Simulation summary

crystal & symmetry & case & functional & electron affinity [eV] \\
\hline
BaC$_{2}$O$_{6}$Zn(0001) surface & R$\bar{3}$ & top layer a half layer of Zn, then CO$_{3}$, from the bulk band edges & HSE06 & 1.75 \\
Ba$_{2}$Bi$_{2}$O$_{2}$S$_{3}$(001) surface & C2/m & top layer a half layer of S, then Bi, from the bulk band edges & HSE06 & 3.20 \\